Computed values

bare Cu(111), surface Cu atom (bonded to 9 Cu, and to C of the adsorbate; 0.1 Å above the adsorbate-free surface's top heavy atom; one of 2 alike) beside intact adsorbed tricarbonyl(1,3-cyclohexadiene)ruthenium, coverage 1.14 per nm²
functional: PBEsol ΔSCF on r2SCAN+rVV10 geometries
remark: its lab check passed, but had no case like this; at best metastable, as a reacted form is lower
Cu 2p3/2 core-level binding energy relative to EF (calibrated against one experimental peak): 933.27 eV
Cu 2p3/2 chemical shift referenced to the substrate's own Cu 2p3/2 line: 0.46 eV